Simulation summary

| formula | space group | case | functional | remark | result |
|---|---|---|---|---|---|
| ZrAg5 | P-62m | - | HSE06 hybrid DFT | - | density of states within about 0.2 eV of the Fermi level 0.543 states/eV per atom |
| Cu2As | Fm-3m | - | SCAN | - | density of states within about 0.2 eV of the Fermi level 0.369 states/eV per atom; mean Fermi velocity 8.451 10⁵ m/s |
| 1T-VSe2 | P-3m1 | - | AM05+SOC | - | density of states within about 0.2 eV of the Fermi level 0.626 states/eV per atom; largest spin moment on one atom 0.650 μB; largest orbital moment on one atom, in size 0.006 μB |
| Hf2IrRh | Fm-3m | - | HSEsol+SOC | - | density of states within about 0.2 eV of the Fermi level 0.588 states/eV per atom; mean Fermi velocity 5.690 10⁵ m/s |
| Mn2CoGa | F-43m | - | DFT (PBEsol) | doubtful | density of states within about 0.2 eV of the Fermi level 0.296 states/eV per atom; mean Fermi velocity 1.747 10⁵ m/s; spin polarisation near the Fermi level 78.91 %; largest spin moment on one atom 2.585 μB |
| LuGeBi | Cmcm | - | r2SCAN-L | - | density of states within about 0.2 eV of the Fermi level 0.375 states/eV per atom |
| TiSi3Ge4 | Pm | - | DFT (PBEsol) | - | density of states within about 0.2 eV of the Fermi level 0.448 states/eV per atom |
| SrSi2 | P63mc | in the unit cell of BaSi2 | r2SCAN meta-GGA | - | density of states within about 0.2 eV of the Fermi level 0.128 states/eV per atom; resistivity times mean free path, ρλ (mean over directions) 97.91 10⁻¹⁶ Ω m²; resistivity times mean free path, ρλ (in the basal plane) 97.06 10⁻¹⁶ Ω m² |
| HfNbF6 | Fm-3m | - | PBEsol+SOC | doubtful: a missing or small moment may come from starting with too little spin, or none | density of states within about 0.2 eV of the Fermi level 1.221 states/eV per atom |
| LiMgPtAs | F-43m | - | DFT (PBEsol) | - | density of states within about 0.2 eV of the Fermi level 0.146 states/eV per atom; shear modulus (Hill average) 27.80 GPa; Young's modulus (Hill average) 76.27 GPa; elastic constant C11 111.6 GPa; elastic constant C12 92.79 GPa; elastic constant C44 55.23 GPa |
| BaPt4In | F-43m | - | optB86b-vdW | - | density of states within about 0.2 eV of the Fermi level 0.312 states/eV per atom |
| Mo2RuNi | Pmmm | - | TM | - | density of states within about 0.2 eV of the Fermi level 0.935 states/eV per atom; mean Fermi velocity 3.535 10⁵ m/s |
| Sc2ZrGaC | P4/mmm | - | BEEF-vdW | - | density of states within about 0.2 eV of the Fermi level 0.410 states/eV per atom |
| YCu2Si | P63/mmc | - | HSE06 hybrid DFT | - | density of states within about 0.2 eV of the Fermi level 0.414 states/eV per atom |
| L12 NbRu3 | Pm-3m | - | MS2 | - | density of states within about 0.2 eV of the Fermi level 1.083 states/eV per atom; mean Fermi velocity 5.018 10⁵ m/s |
| Si3C | Pmn21 | -1.5% isotropic strain within the (100) plane | r2SCAN meta-GGA | - | density of states within about 0.2 eV of the Fermi level 0.052 states/eV per atom; energy relative to the unstrained cell 7.436 meV/atom; mean in-plane stress, positive in tension -5.476 GPa |
| TiMo2Se6 | P3m1 | -1.5% biaxial (0001) strain at constant perpendicular cell length | MS-B86bl | - | density of states within about 0.2 eV of the Fermi level 0.128 states/eV per atom |
| Ba2YZrO6 | C2/m | +2.4% isotropic strain within the (001) plane | GAM | - | density of states within about 0.2 eV of the Fermi level 0.963 states/eV per atom; energy relative to the unstrained cell 9.901 meV/atom; mean in-plane stress, positive in tension 4.301 GPa |
| HfIrRh2 | P4/mmm | - | rev-vdW-DF2 | doubtful: the average over energy may be far from the value at the Fermi level itself, and can even change the other way | density of states within about 0.2 eV of the Fermi level 0.850 states/eV per atom |
| In4SSe3Te2 | R3m | - | PBEsol+D3(BJ) | - | density of states within about 0.2 eV of the Fermi level 0.229 states/eV per atom |
| SrLaNi2N2 | P-4m2 | - | vdW-DF-cx | - | density of states within about 0.2 eV of the Fermi level 0.568 states/eV per atom; spin polarisation near the Fermi level 4.65 %; largest spin moment on one atom 0.119 μB |
| ZrPdAl2 | Cmcm | - | HSE06 hybrid DFT | - | density of states within about 0.2 eV of the Fermi level 0.319 states/eV per atom |
| TiPt2S3Se3 | P3m1 | -4.5% isotropic strain within the (0001) plane | r2SCAN+rVV10 | - | density of states within about 0.2 eV of the Fermi level 0.086 states/eV per atom |
| Ru2Pt | P63/mmc | - | DFT (PBEsol) | - | density of states within about 0.2 eV of the Fermi level 1.144 states/eV per atom; Drude plasma energy (mean over directions) 7.142 eV; Drude plasma energy (in the basal plane) 7.452 eV; Drude plasma energy (along c) 6.475 eV; resistivity times mean free path, ρλ (mean over directions) 5.078 10⁻¹⁶ Ω m²; resistivity times mean free path, ρλ (in the basal plane) 4.907 10⁻¹⁶ Ω m² |
| β-TiCu3 | - | under uniaxial strain of -0.5% in the [100] direction | DFT (PBEsol) | - | density of states within about 0.2 eV of the Fermi level 0.647 states/eV per atom; energy relative to the unstrained cell 0.226 meV/atom; uniaxial stress, positive in tension -1.258 GPa |
| La2InCuSi2 | P-6m2 | - | DFT (PBEsol) | - | density of states within about 0.2 eV of the Fermi level 0.702 states/eV per atom; shear modulus (Hill average) 47.98 GPa; Young's modulus (Hill average) 119.7 GPa; elastic constant C11 162.4 GPa; elastic constant C12 66.20 GPa; elastic constant C13 45.69 GPa |
| VFeSb | P63/mmc | -3% uniaxial strain along [1-100] | MS-PBEl | - | density of states within about 0.2 eV of the Fermi level 0.634 states/eV per atom |
| K3NaN4F2 | Cm | - | HSE06 hybrid DFT | - | density of states within about 0.2 eV of the Fermi level 0.360 states/eV per atom |
| TaPt | P4/nmm | - | PBEsol+SOC | - | density of states within about 0.2 eV of the Fermi level 0.475 states/eV per atom; mean Fermi velocity 5.470 10⁵ m/s |
| Zr2RuAl3 | R-3m | - | HISS | - | density of states within about 0.2 eV of the Fermi level 0.524 states/eV per atom |
| ZrPd3Au2 | Cmmm | -1% isotropic strain within the (001) plane | HSE06 hybrid DFT | - | density of states within about 0.2 eV of the Fermi level 0.283 states/eV per atom; energy relative to the unstrained cell 2.259 meV/atom; mean in-plane stress, positive in tension -2.247 GPa |
| Zr4CO3 | P2/m | in the unit cell of Zr4CN3 | r2SCAN meta-GGA | - | density of states within about 0.2 eV of the Fermi level 0.339 states/eV per atom |